cobalt disilicide (CoSi2) (Fm-3m, No. 225), off-center H on the Si site | DFT (r2SCAN) (remark: not checked against measurements) | formation energy relative to that of H's most stable site (extreme Co-rich limit, where a native defect costs no energy) 1.18 eV | formation energy relative to that of H's most stable site (extreme Si-rich limit, where a native defect costs no energy) 1.65 eV | formation energy relative to that of H's most stable site (chemical potentials midway between their two extremes) 1.42 eV